{"formula": "Hf2 Pt1 S4 Se2", "sg": "P-3m1", "xc": "rev-vdW-DF2", "ΔHf [eV atom⁻¹]": -1.18}
{"formula": "Ga1 N3 Sc2", "sg": "Immm", "xc": "DFT-PBE", "ΔHf [eV atom⁻¹]": -1.22}
{"formula": "ordered Ta0.5Nb0.5C", "sg": "P-6m2", "xc": "WC", "remark": "doubtful: it includes the strain energy of another functional's geometry", "ΔHf [eV atom⁻¹]": -0.49}
{"formula": "Y4Ni9Ga5", "sg": "R-3m", "xc": "DFT-PBE", "ΔHf [eV atom⁻¹]": -0.57}
{"formula": "F1 Nb1 Se2", "sg": "Amm2", "xc": "SevenNet-0 (machine-learned potential)", "ΔHf [eV atom⁻¹]": -1.18}
{"formula": "B2 Co1 Ni1", "sg": "Amm2", "xc": "RPBE", "remark": "doubtful: it includes the strain energy of another functional's geometry", "ΔHf [eV atom⁻¹]": -0.27}
{"formula": "GaAl4As5", "sg": "Cm", "xc": "DFT-PBEsol", "ΔHf [eV atom⁻¹]": -0.41}
{"formula": "Bi1 Na2 Nb1 O6", "sg": "R-3", "xc": "DFT-PBE", "remark": "doubtful: it includes the strain energy of another functional's geometry", "ΔHf [eV atom⁻¹]": -1.79}
{"formula": "kesterite-type Cu2HgSnSe4", "xc": "DFT-PBE", "ΔHf [eV atom⁻¹]": -0.27}
{"formula": "ordered PtSe0.5Te1.5", "sg": "Pm", "xc": "RPBE", "remark": "doubtful: it includes the strain energy of another functional's geometry", "ΔHf [eV atom⁻¹]": -0.33}
{"formula": "Bi1 Nb1 O6 Sr2", "sg": "Pmm2", "xc": "rVV10", "ΔHf [eV atom⁻¹]": -2.56}
{"formula": "Bi5 Sb1 Te6", "sg": "P3m1", "xc": "DFT (LDA)", "remark": "doubtful: it includes the strain energy of another functional's geometry", "ΔHf [eV atom⁻¹]": -0.15}
{"formula": "CaAl2", "sg": "P6/mmm", "case": "started as P6/mmm", "experiment": "CaAl2 (Fd-3m): formation enthalpy = -100 kJ/mol, or -0.346 eV/atom", "xc": "vdW-DF-cx", "ΔHf [eV atom⁻¹]": -0.32}
{"formula": "Ag3 Cu3 In2", "sg": "Pm", "xc": "DFT-PBE", "ΔHf [eV atom⁻¹]": 0.03}
{"formula": "C1 Hf1 N2 Ti2", "sg": "P3m1", "xc": "PET-OMAD-S (machine-learned potential)", "ΔHf [eV atom⁻¹]": -1.63}
{"formula": "InAlGaP3", "sg": "Cm", "xc": "DFT-PBE", "ΔHf [eV atom⁻¹]": -0.40}
{"formula": "SnO2", "sg": "P3121", "experiment": "SnO2 (cassiterite, P42/mnm): formation enthalpy = -580.8 kJ/mol, or -2.007 eV/atom (298.15 K)", "xc": "MACE-MPA-0 (machine-learned potential)", "ΔHf [eV atom⁻¹]": -1.48}
{"formula": "Cr1 N3 Nb1 Ti1", "sg": "P-3m1", "case": "P-3m1 order with 0% unlike pairs", "xc": "DFT-PBEsol", "ΔHf [eV atom⁻¹]": -1.23}
{"formula": "Ge1 S4 Sb2", "sg": "I-4m2", "xc": "PET-OMAD-S (machine-learned potential)", "ΔHf [eV atom⁻¹]": -0.20}
{"formula": "In4GaAlN6", "sg": "Cm", "xc": "DFT-PBEsol", "ΔHf [eV atom⁻¹]": -0.31}
{"formula": "Ge2 Ir1 Ni2 Pt1 Si2", "sg": "Pm", "xc": "DFT-PBE", "remark": "doubtful: it includes the strain energy of another functional's geometry", "ΔHf [eV atom⁻¹]": -0.42}
{"formula": "LaYAl2O6", "sg": "R32", "xc": "RPBE", "remark": "doubtful: it includes the strain energy of another functional's geometry", "ΔHf [eV atom⁻¹]": -3.03}
{"formula": "Au2 Cu1 Sn3", "sg": "C2/m", "xc": "DFT-PBEsol", "ΔHf [eV atom⁻¹]": -0.17}
{"formula": "Lu1 O4 Ta1", "sg": "P-4m2", "xc": "SevenNet-l3i5 (machine-learned potential)", "ΔHf [eV atom⁻¹]": -3.09}
{"formula": "Si4 Ti1 V2 W1", "sg": "Pmm2", "xc": "DFT-PBEsol", "ΔHf [eV atom⁻¹]": -0.39}
{"formula": "vacancy-ordered double perovskite Cs2SnBr6", "xc": "DFT-PBEsol", "ΔHf [eV atom⁻¹]": -1.43}
{"formula": "Mg1 Nb1 O3", "sg": "Pm-3m", "xc": "DFT (LDA)", "ΔHf [eV atom⁻¹]": -2.43}
{"formula": "Sr4Tm2Fe7O15", "sg": "Cmmm", "xc": "PBE+U", "ΔHf [eV atom⁻¹]": -2.38}
{"formula": "Al2 Ni1 Ru1", "sg": "Pmn2_1", "xc": "DFT-PBE", "ΔHf [eV atom⁻¹]": -0.31}
{"formula": "ordered Ti0.5Zr0.5Ta0.5Nb0.5S4", "sg": "P2/m", "xc": "DFT-PBEsol", "remark": "doubtful: it includes the strain energy of another functional's geometry", "ΔHf [eV atom⁻¹]": -1.28}
{"formula": "Ba1 S3 Sn1", "sg": "P6_3/mmc", "xc": "DFT-r2SCAN", "ΔHf [eV atom⁻¹]": -1.26}
{"formula": "Li2 O2 Zn1", "sg": "P2_1/c", "xc": "vdW-DF-cx", "ΔHf [eV atom⁻¹]": -1.75}